DFT results

Lu2Si2O7 [P41212]; r2SCAN; mass per unit volume: 6.70 g/cm^3; formation energy with respect to competing phases: 9 meV/atom; cohesive energy: 6.92 eV/atom; vs experiment: Lu2Si2O7 (thortveitite type, monoclinic, C2/m): density 6.23 g/cm³